DFT results

Compound & Functional & Remark & Reaction threshold energy from thermochemistry at 0 K [eV] \\
\hline
the gas-phase ion-pair formation e⁻ + AgCl(N2) → AgCl⁻ + N2⁺ + e⁻ & r2SCAN-D4//ωB97X-D3(BJ) & not checked against measurements & 14.58 \\